## hexagonal GaN, germanium–vacancy defect pair (GeGa–VGa), charge -1, spin 1/2, about Cs symmetry, nucleus: Ga with 4 N at 1.92 to 1.98 Å, 1.92 Å from the atom with the most spin, mean of 2 alike
PBEsol on HSE06 geometries results
quadrupole coupling eQVzz/h of ⁶⁹Ga: 15.6 MHz
net spin on the atom (in its Voronoi cell): -0.003 electrons